P2ThY in P4/mmm by DFT (PBEsol) → electrical resistivity due to phonon scattering at room temperature along the least resistive direction, with spin-orbit interaction 13.42 μΩ-cm, anisotropy of the resistivity tensor (largest/smallest eigenvalue) with spin-orbit effects 1.07, phonon-limited resistivity at 77 K from the Ziman formula, including spin-orbit coupling 1.77 μΩ-cm, phonon-limited (1/ρ)(dρ/dT) at room temperature (with SOC) 0.38 % per K, Drude relaxation time at room temperature with spin-orbit coupling 16.8 fs, PBEsol+SOC intraband plasma frequency 4.61 eV
NbTe4 in P4/mcc by optB86b-vdW → E_f -0.32 eV/atom
Be2P2S6 in C2/m by r2SCAN+rVV10 → conduction-band effective mass 0.52 m₀
BaCO3 in P63mc by DFT (r2SCAN) → ρ 4.33 g/cm^3, atomization energy per atom 6.07 eV/atom [lab value: BaCO3 (witherite, Pnma): density 4.29 g/cm³ (specific gravity)]
NiSe2 in P-3m1 by r2SCAN+rVV10 → magnetization M 0.00 μB/atom
F6Pb2Sn in P-1 by r2SCAN+rVV10 → E_f -2.50 eV/atom
CaGaMgN in Cmcm by the learned potential PET-MAD, at its own relaxed structure and not DFT's → equilibrium volume predicted by a machine-learned interatomic potential 17.82 Å^3/atom, formation energy from a machine learning potential at its own optimized geometries -0.770 eV/atom, MLIP energy above competing phases (MLIP-relaxed structures) 68 meV/atom
LaO6TaTh in P-62c by DFT (r2SCAN) → E_f -3.70 eV/atom
KLi2P in Pmmn by DFT (r2SCAN) → volume per atom 21.7 Å^3/atom
B2CaO4 in C2 by DFT (r2SCAN) → ε_∞ 2.74, frequency of the lowest Γ-point optical mode 142 cm⁻¹, wavenumber of the highest vibrational mode at the Brillouin zone center with TO–LO splitting 1606 cm⁻¹
N2Nd2O2Ti in Cmce by DFT (r2SCAN) → ε_∞ 8.62, lowest optic-mode frequency ω_opt,min -43 cm⁻¹, wavenumber of the highest vibrational mode at the Brillouin zone center with TO–LO splitting 853 cm⁻¹, maximum refractive index n over all polarization directions 3.20, largest principal value of Z*(Ti) 9.34 e
SnTa2 in Cmcm by DFT (r2SCAN) → E_f -0.01 eV/atom